{"compound": "4H-CSi", "system": "H_i–P_C pair, lowest-energy structure taken separately for each charge", "method": "r2SCAN", "remark": "the pair may not be bound; not checked against measurements", "lowest of the three principal elastic dipole components, charge +2, Fermi level pinned to the VBM (positive = lattice dilation) [eV]": 20.9, "P2 (principal elastic dipole components ordered P1 ≤ P2 ≤ P3, positive = expansive), q = +2, EF = E_VBM [eV]": 24.0, "highest principal component of the elastic dipole tensor, P_max (charge state +2, Fermi level at the valence band maximum, positive for expansion of the host) [eV]": 24.8}
{"compound": "monoclinic HfO2", "space_group": "P21/c", "system": "Va_O–F_O pair, lowest-energy structure taken separately for each charge", "method": "r2SCAN", "remark": "not checked against measurements", "lowest of the three principal elastic dipole components, charge -1, Fermi level pinned to the VBM (positive = lattice dilation) [eV]": -2.2, "P2 (principal elastic dipole components ordered P1 ≤ P2 ≤ P3, positive = expansive), q = -1, EF = E_VBM [eV]": -0.9, "highest principal component of the elastic dipole tensor, P_max (charge state -1, Fermi level at the valence band maximum, positive for expansion of the host) [eV]": 7.8}